At the r2SCAN on HSE06 geometries level, a Mo atom occupying a Si lattice site in 4H-silicon carbide (4H polytype, charge 0, spin 1, on the quasi-cubic site of Si, about C3v symmetry, nucleus: C with 4 Si at 1.88 to 1.89 Å, 4.86 Å from the atom with the most spin, mean of 3 alike) (remark: in a test radical the isotropic part was over 25% off the all-electron value) shows an isotropic ¹³C hyperfine coupling a of 1.76 MHz and an axial ¹³C hyperfine coupling b (A∥ = a + 2b) of 0.35 MHz.

At the DD-PBE0 on HSE06 geometries level, Rh at a substitutional site in carbon (C) in Fd-3m, No. 227 (charge 0, spin 1/2, about C3v symmetry, nucleus: C with 4 C at 1.49 to 1.56 Å and 1 Rh at 2.49 Å, 1.49 Å from the atom with the most spin, mean of 3 alike) shows an isotropic ¹³C hyperfine coupling a of -15.3 MHz, an axial ¹³C hyperfine coupling b (A∥ = a + 2b) of 0.64 MHz and a net spin on the atom (in its Voronoi cell) of 0.002 electrons.